Computed values

r2SCAN+SOC gives RuPtO4 (Cmmm) (+2.4% biaxial strain in the (001) plane, other dimensions held) a mean density of states in a window of roughly ±0.2 eV centred on EF of 0.564 states/eV per atom, a strain energy of 19.93 meV atom⁻¹ and an average in-plane normal stress (+ tensile, − compressive) of 11.74 GPa.

PET-OMAD-S (machine-learned potential) gives AgCu2AsS4 (I-42m) a C44 of 28.62 GPa, a ν_VRH of 0.365, a longitudinal sound velocity vl (polycrystalline) of 4.695 km s⁻¹, a S-wave velocity of the polycrystalline material of 2.167 km s⁻¹ and a θD from the mean sound velocity of 272.6 K.

PBEsol gives Ta2CrTiMn2 (C2/m, monoclinic) (constrained to the Ta2CrMn2Co lattice) a mean density of states in a window of roughly ±0.2 eV centred on EF of 1.003 states/eV per atom.

r2SCAN+rVV10 gives SnGeMoSiO6 (R3) a magnetic moment of 0.20 μB/atom.

rVV10 predicts that SiP (C2/m, monoclinic) (+3% [010] uniaxial strain, lateral dimensions fixed) has a strain energy of 8.907 meV atom⁻¹ and an axial stress under uniaxial loading (tensile positive) of 4.396 GPa.

HSE06 predicts that SbTe (I4/mmm, tetragonal) has a volume per atom of 31.3 Å³ per atom.

HSE06 predicts that AgCuIn2Te4 (I-4, tetragonal) (pressure: 2 GPa) has a volume change of -4.097 %.

HISS predicts that HgAt2 (Cmc2_1, orthorhombic) has a calculated E_gap of 2.29 eV.